DFT results

DFT-PBEsol run on Au2PdIn (I4/mmm) finished: cell volume per atom = 17.1 Å³ per atom